First-principles data

r²SCAN+rVV10 and r²SCAN gives monoclinic BaV2F12 [C2, No. 5] a C11 of 40.3 GPa, a C12 of 13.9 GPa, a C13 of 11.0 GPa, a C22 of 46.5 GPa, a C23 of 10.6 GPa and a C33 of 42.2 GPa. DFT (r2SCAN) predicts that monoclinic GaAl2P3 [Cc, No. 9] has a C11 of 170 GPa, a C12 of 54.6 GPa, a C13 of 44.0 GPa, a C22 of 170 GPa, a C23 of 44.1 GPa and a C33 of 181 GPa. r²SCAN+rVV10 and r²SCAN gives cubic Ag3TaTe4 [P-43m, No. 215] a C11 of 42.4 GPa, a C12 of 12.6 GPa and a C44 of 8.2 GPa. r²SCAN+U gives orthorhombic Na2NiO2 [Cmc2_1, No. 36] a C44 of 53.9 GPa, a C55 of 6.5 GPa and a C66 of 37.1 GPa. PBEsol+U gives monoclinic Ca2CuRh3O8 [Cm, No. 8] a C46 of -3.5 GPa. DFT (r2SCAN) gives tetragonal ordered Ba0.5Sr0.5AgSeF [P4mm, No. 99] a C11 of 103 GPa, a C12 of 31.1 GPa, a C13 of 43.0 GPa, a C33 of 66.9 GPa, a C44 of 30.0 GPa and a C66 of 22.6 GPa. DFT (r2SCAN) predicts that Ca11Al14O32 [C2] has a C46 of 2.1 GPa. r²SCAN+rVV10 and r²SCAN gives defect chalcopyrite CdGa2Se4 [I-4] a C11 of 59.2 GPa, a C12 of 26.7 GPa, a C13 of 35.5 GPa, a C33 of 57.7 GPa, a C44 of 32.5 GPa and a C66 of 27.0 GPa. r²SCAN+rVV10 and r²SCAN predicts that monoclinic BeCN2 [Cm, No. 8] has a C11 of 38.7 GPa, a C12 of 12.8 GPa, a C13 of 62.4 GPa, a C22 of 778 GPa, a C23 of 130 GPa and a C33 of 635 GPa. DFT (r2SCAN) predicts that tetragonal ordered Mg0.25Zn0.75S [I-42m, No. 121] has a C11 of 97.9 GPa, a C12 of 61.3 GPa, a C13 of 61.5 GPa, a C33 of 97.7 GPa, a C44 of 43.2 GPa and a C66 of 43.1 GPa. PBEsol+U gives triclinic CuFeP2O7 [P1, No. 1] a C46 of 5.4 GPa. r²SCAN+rVV10 and HSE06 gives Mg3MnSe4 [Pmn21] a C11 of 74.8 GPa, a C12 of 44.1 GPa, a C13 of 38.3 GPa, a C22 of 74.7 GPa, a C23 of 38.4 GPa and a C33 of 77.6 GPa.